Simulation summary

Formula, Case, Method, Remark, Result
InAlP2 (P-4m2) with Ge on 3.12% of the Al sites (3.4×10²⁰ cm⁻³), "ordered alloy, periodic array of neutral dopants, at the undoped r2SCAN lattice, no spin-orbit coupling", r²SCAN, not checked against measurements, "calculated minority-spin in-gap impurity band centroid above the valence band edge 1.87 eV; calculated E_bottom(in-gap impurity band, minority spin) − E_VBM 1.62 eV; calculated top of the spin-down (minority) in-gap impurity band, referenced to the valence band top 1.95 eV; in-gap impurity band (IB) occupancy for minority spin 5 %; weight of the minority-spin in-gap impurity states on the Ge site 27 %; contribution of the atoms neighboring Ge to the minority-spin in-gap impurity band 39 %"
"Pt(111) surface, no adsorbates or surface termination groups", "reaction InMe3 → InMe2* + Me* (dissociative adsorption), lateral cell area of 1.07 nm²", rev-vdW-DF2//r2SCAN+rVV10, not checked against measurements; its electronic state is in doubt, reaction energy from separated reactants to product -2.74 eV
Au_4 cluster on the clean RuO₂(110) surface, "lowest-lying isomer found, unreacted with the support", RPBE, the same calculation in r2SCAN+rVV10 missed its lab check; the slab's magnetism may be an artefact, "−E_form per atom of the adsorbed cluster, relative to isolated adatoms (positive = stable) 0.66 eV; energy to remove one atom from the cluster as an isolated adatom 0.34 eV; excess energy per atom relative to the bulk metal 0.65 eV; average binding energy per atom of the supported cluster, free-atom reference (positive = bound) 1.81 eV; ΔE of fission into supported clusters of size 2 and 2 0.29 eV"
bare InP(110), "band of the antisymmetric Hf-Cl stretch of Cl bonded to Hf and In (one mode per cell) at the reacting site after the step HfCl4 → HfCl3* + Cl*, 1.5 nm² cell", r2SCAN+rVV10, noisy force constants; the product may have lower forms, Cartesian force constant of the bonded pair projected onto the bond axis 13.2 eV/Å²
hydroxylated m-ZrO₂(1̄11) (4.5 bridging OH nm⁻²), "reaction O-Zr(C5H5)(NMe2)2* → O-ZrH(C5H5)(NMe2)* + MeN=CH2 (β-hydride elimination; following O-H* + ZrCp(NMe2)3 → O-Zr(C5H5)(NMe2)2* + HNMe2; the grafted Zr is bonded to two O of the surface), lateral cell area of 1.33 nm²", r2SCAN+rVV10, -, ZPE(separated products) − ZPE(initial state) -0.20 eV
sapphire (aluminium oxide), "C–Cl defect pair (C_Al–Cl_O), defect charge +1, C1 point symmetry", PBEsol at r2SCAN's lattice, -, length of the shortest C–O bond at the defect center 1.360 angstrom
the gas-phase reaction CH3NC(CH3)NCO → CH3NC(CH3)N + CO, -, a collision-limit estimate on CCSD(T)//PBE0-D3(BJ) with Lindemann falloff, "not checked against measurements; the program warned about an electronic state; a species has a lower, rearranged form; the products need a change of spin", "log10(k_max / s⁻¹) at 300 °C in 100 Pa N₂, with k_max an upper bound on the rate constant -8.3"
amorphous In-Zn oxide (In:Zn = 2:1), "O atom (bonded to 3 In and 1 Zn; 3.25 Å from the defect) at an O vacancy holding one H (charge -1; as H on metal; the missing O was bonded to 2 In and 2 Zn; nearest metals Zn at 2.1 Å, Zn at 2.2 Å, In at 2.5 Å, In at 2.5 Å and In at 3.2 Å)", r²SCAN, "not checked against measurements; a learned potential made the glass; the structure isn't a minimum in HSE06; it may ionize in a larger cell; metals trap two of the electrons, and in HSE06 such forms are almost never as stable as charge +1; includes a lasting rearrangement of the glass; without the cell's charged background, about 0.2 eV higher per unit of positive charge; with the core hole its sign may differ", initial-state O 1s core-level binding energy shift relative to the O average in the defect-free film 0.32 eV; initial-state O 1s core-level binding energy shift relative to the same atom in the defect-free structure 0.15 eV
reaction Ru(hfac)2(CO)2(g) + BH3(g) → Ru(s) + BH2OC(CF3)(CHC(CF3)(O))(g) + Hhfac(g) + 2 CO(g), "Hhfac: hexafluoroacetylacetone (enol), hfac: hexafluoroacetylacetonate", ωB97M(2) with measured sublimation enthalpies, the same calculation in ωB97M-V missed its lab check, ΔH(298 K) of reaction 0.11 eV
gaseous Pt(CO)3(CNMe)⁺, "doublet, cation of: tricarbonyl(methyl isocyanide)platinum", ωB97X-D3(BJ), -, Hirshfeld charge on Pt 0.29 e; Hirshfeld group charge per coordinated carbonyl 0.13 e; HPA charge on the MeNC ligand 0.32 e; Hirshfeld spin population ρ_spin(Pt) 0.46; net spin population on each carbon monoxide ligand by Hirshfeld partitioning 0.15; Hirshfeld spin population on the methyl isocyanide ligand 0.10
amorphous gallium zinc oxide with an atomic Ga:Zn ratio of 2:1, "O atom (bonded to 1 Ga and 2 Zn; 2.39 Å from the defect) at an O vacancy holding one H (charge -1; as H on metal; the missing O was bonded to 2 Ga and 2 Zn; nearest metals Ga at 1.6 Å, Ga at 2.1 Å, Zn at 2.4 Å, Zn at 3.3 Å and Zn at 3.4 Å)", LAK on r2SCAN geometries, such values missed their lab check; a learned potential made the glass; metals trap two of the electrons; includes a lasting rearrangement of the glass, ¹⁷O quadrupole coupling C_Q (eQV_zz/h) 5.73 MHz
Cu(Me-amd) adsorbed on Al/Cu-terminated θ-CuAl2(101), "Me-amd: N,N'-dimethylacetamidinate", r2SCAN+rVV10//rev-vdW-DF2, the same calculation in rev-vdW-DF2 missed its lab check on binding energies, "G_ads (harmonic), 10 Pa, 200 °C -3.89 eV; G_ads (harmonic), 10 Pa, 300 °C -3.59 eV; G_ads (harmonic), 10 Pa, 400 °C -3.28 eV"
(100) surface of β-ZrF₄ with one ZrF₄ unit added, "ligand transfer F* + Zn(C2H5)2 → C2H5* + ZnF(C2H5), which hands C2H5 to the added Zr atom (originally bonded to 6 F), A = 1.54 nm² per surface cell", RPBE//r2SCAN+rVV10, not checked against measurements, "adsorption energy before reaction (negative if bound) 0.34 eV; reaction energy to the adsorbed products, referenced to the separated reactants, excluding desorption 0.69 eV; energy change of reaction at infinite separation of reactants and products, using the lowest-energy form of the surface found 1.04 eV"
reaction Ni(CH2CHCH2)(Cp)* → Ni(CH2CCH2)(Cp)* + H* on Ni-terminated δ-Ni2Si(100) (axes b < a < c) precovered with 5.7 CH3 per nm², lateral cell area: 1.05 nm², optB88-vdW//rev-vdW-DF2, "the same calculation in rev-vdW-DF2 missed its lab check on clean surfaces' barriers; the layer rearranges into a higher form than its reference, and a lower one may exist; any barrier to entering the layer is left out", "apparent activation barrier, referenced to the gas-phase reactant -0.01 eV"
Ni_5/ML-MoTe₂ (ML = monolayer), unreacted on the surface, rev-vdW-DF2, the same calculation in r2SCAN+rVV10 missed its lab check; an atom lies within the surface; rests on an intact structure that is metastable against reacting with the surface; the flat form isn't level, energy of the non-flat (heaped or upright) geometry referenced to the flat-lying geometry -0.43 eV
amorphous Ga-Zn oxide (Ga:Zn = 1:5), "Zn atom (bonded to 4 O; 3.30 Å from the defect) at an O vacancy holding two H (charge 0; as two H on metals; the missing O was bonded to 1 Ga and 3 Zn; nearest metals Ga at 1.6 Å, Zn at 2.1 Å, Zn at 2.2 Å, Zn at 3.0 Å and Zn at 3.5 Å)", HSE06 on r2SCAN geometries, such values missed their lab check; a learned potential made the glass; includes a lasting rearrangement of the glass, C_Q(⁶⁷Zn) 28.7 MHz
β-Si₃N₄(0001) with surface densities of 6.0 nm⁻² for NH₂ and 6.0 nm⁻² for NH, "loss peak (mostly the N-H stretch of NH bonded to two Si) in the infrared difference spectrum (after less before, reacting groups only, field normal to the surface, 20 cm-1 line width) of the step N-HfCl(NH2)2* + NH3 → N-Hf(NH2)3* + HCl (earlier: HfCl4 binds at N-H and loses Cl as HCl, then NH3 replaces the grafted group's Cl with NH2, releasing HCl (twice)), A_cell = 1.5 nm²", r2SCAN+rVV10, such values missed their lab check in r2SCAN+rVV10; the product may have lower forms, wave number (harmonic) 3438 1/cm
gaseous Rh(CH3O)F5, -, r2SCAN-D4//ωB97X-D3(BJ), spin-contaminated; a ground state's spin is unsure, energy of the quartet relative to the doublet -21.4 kJ/mol
C₂H₅* + O* → C₂H₄* + OH* step on the (100) surface of Ir, -, r2SCAN+rVV10//rev-vdW-DF2, "the same calculation in rev-vdW-DF2 missed its lab check; a lower path, on which other bonds change too, may exist", ΔE‡ from the separately adsorbed reactants 0.70 eV
NaCl-type MgO with 4 Y on Mg sites and 2 vacant Mg sites in 16 formula units, "zero-stress geometry in C2, lowest-energy atomic arrangement found, axes chosen so that apc ≤ bpc ≤ cpc", LDA, not checked against measurements, a 4.258 angstrom; lattice constant b 4.418 angstrom; length of lattice vector c 4.418 angstrom; Vf.u. 20.76 Å^3; max. cell-angle deviation from 90° 1.4 °
interstitial H in the near-interface region of the Al₂O₃/Al₀.₂₅Ga₀.₇₅N(0001) system, "N-face (0001̄) Al₀.₂₅Ga₀.₇₅N/Al₂O₃ interface 2, 0.9 Å on the Al₀.₂₅Ga₀.₇₅N side, bonded to 1 N in charge state +1, to 2 Al in charge state -1", HSE06, "one site in one model; the H stays a proton, with its electrons on the stack's own atoms; its depth differs with its charge; this method missed its lab check", effective U for charge state 0 -2.79 eV
amorphous Ga-Zn oxide (Ga:Zn = 1:1), "Ga atom (bonded to 4 O; 2.55 Å from the defect) at an O vacancy (charge +2; the missing O was bonded to 2 Ga and 1 Zn; nearest metals Ga at 1.8 Å, Zn at 2.5 Å, Ga at 2.6 Å, Ga at 2.7 Å and Ga at 3.4 Å)", r²SCAN, such values missed their lab check; a learned potential made the glass; includes a lasting rearrangement of the glass, ⁷¹Ga quadrupolar coupling constant C_Q 20.8 MHz; quadrupolar asymmetry 0.37
amorphous phase of In-Ga-Zn-O with 1:4:1 cation stoichiometry, "O atom (bonded to 1 In and 2 Ga; 3.49 Å from the defect) at interstitial H (charge +1; as a hydroxyl; nearest metals Zn at 2.4 Å, In at 2.7 Å, In at 2.8 Å, Zn at 2.9 Å and Ga at 3.2 Å)", HSE06 on r2SCAN geometries, such values missed their lab check; a learned potential made the glass, ¹⁷O quadrupole coupling C_Q (eQV_zz/h) 5.13 MHz
wurtzite ZnS with 50% Mg on the cation sublattice, "zero stress, single Zn₂₄Mg₂₄S₄₈ SQS, monodomain state", r²SCAN, not checked against measurements, elastic stiffness constant C11 105 GPa; elastic stiffness constant C12 54 GPa; elastic stiffness constant C13 45 GPa; elastic stiffness constant C33 115 GPa; elastic stiffness constant C44 23 GPa